DFT results

Formula; Space group; System; Theory; Remark; Result
orthorhombic Ba₃SrIr₈Cu₂Sb₆; No. 42; -; r2SCAN; -; "density ρ 11.08 g/cm^3; ⟨dNN⟩ 2.776 Å; cell length a 8.849 Å; cell length b 8.897 Å; cell parameter along the c axis 22.05 Å; average distance between Sr and its 16 nearest neighbours 3.448 Å"
rhombohedral Zn₂Cr₃GaSe₈; No. 166; V_Cr⁰ center, 28-atom cell, chemical potentials of the pure elements; vdW-DF2; "not the ground state; doubtful: it includes the strain energy of another functional's geometry"; E_form 2.6 eV
AlB2-type TiB₂; -; Cr_Ti center, Cr doping level: 12.5%; PBEsol; -; "density of states within about 0.4 eV of the Fermi energy 0.249 states/eV per atom; spin polarization near EF 3.31 %; total magnetic moment per cell 0.252 Bohr magnetons; maximum atom-resolved spin moment 0.273 Bohr magnetons"
cubic Mg₄As₃; No. 220; V_As⁰ center, supercell of 56 atoms; optB88-vdW; -; density of states within about 0.4 eV of the Fermi energy 0.399 states/eV per atom
monoclinic La₃NiCu₃ (100) surface; No. 12; 10.0 Å thick; SOGGA; -; computed band gap 0.0 eV
monoclinic SrVP₂O₈; No. 12; v_O⁰ center (site 3 of 3), supercell of 48 atoms; r2SCAN; -; computed HOMO-LUMO energy gap ΔEHL 0.764 eV
orthorhombic VCo₅ (010) surface; No. 65; 10.5 Å thick; PBEsol; doubtful; "density of states within about 0.2 eV of the Fermi energy 1.191 states/eV per atom; spin polarization near EF -57.38 %; maximum atom-resolved spin moment 1.342 Bohr magnetons"
monoclinic Sr₂NiGe₂; No. 12; V_Ni⁰ center, 30-atom cell, chemical potentials of the pure elements; HSE06; doubtful: it includes the strain energy of another functional's geometry; E_form 1.1 eV
monoclinic Mg₂Cd₃ZnSe₆; No. 8; V_Mg⁰ center (site 1 of 2), supercell of 36 atoms; PBEsol; doubtful; "total magnetic moment per cell 0.496 Bohr magnetons; maximum atom-resolved spin moment 0.069 Bohr magnetons"
hexagonal Pd₅Zn (101̄0) surface; No. 189; 16.3 Å thick; HSE06; doubtful: it includes the strain energy of another functional's geometry; surface energy 1.6 J m⁻²
Sr2Ru3O8; C2/m; -; PBEsol; -; net magnetic moment μ 0.1 Bohr magnetons per atom
cubic PtIn₂; No. 225; Si_Pt center, Si doping level: 25%; vdW-DF3-opt1; -; density of states within about 0.4 eV of the Fermi energy 0.307 states/eV per atom
tetragonal Hf₄ZrCo₅ (101) surface; No. 123; 9.2 Å thick; r2SCAN+rVV10; -; net magnetic moment μ 0.4 Bohr magnetons per atom
monoclinic Hf₂Ta₂Se₇Te; No. 6; Cl_Se center (site 5 of 7), 1-in-14 replacement; HSE06+D3(BJ); -; density of states within about 0.4 eV of the Fermi energy 0.329 states/eV per atom
orthorhombic ZrCuSi; No. 62; Li_Cu center, 1-in-8 replacement; HSE06; -; density of states within about 0.4 eV of the Fermi energy 0.333 states/eV per atom
rhombohedral Ba₂NiGe; No. 160; -; PBEsol; -; formation energy per atom -0.4 eV atom⁻¹
orthorhombic Pd₅In₂Ge; No. 55; Si_In center, 1-in-8 replacement; N12; doubtful: it includes the strain energy of another functional's geometry; ΔE_sub -0.1 eV
NiAu2Sb6; P-31m; (11-20) surface, 6.8 Å film; r2SCAN; -; VBM depth below vacuum 5.0 eV
trigonal Mo₂C; No. 162; Fe_Mo center, 1-in-18 replacement; MACE-MPA-0 (machine-learned potential); -; ΔE_sub 0.6 eV
rhombohedral BaMgAgGa; No. 160; -; PET-OMat-S (machine-learned potential); -; formation energy per atom -0.3 eV atom⁻¹
tetragonal Au₈Cu (001) surface; No. 139; 7.9 Å thick; r2SCAN; -; surface energy 1.1 J m⁻²
tetragonal Rb₃O₄F; No. 139; -; LDA; -; density of states within about 0.2 eV of the Fermi energy 1.428 states/eV per atom
CeNi9Si2; I41/amd; neutral Ni-on-Si antisite, 24-atom cell, from the pure elements; PBEsol; -; E_form 2.4 eV
tetragonal BaSrRu₂O₆ (100) surface; No. 121; 11.1 Å thick; HSE06; doubtful; E_vac − E_CBM 4.3 eV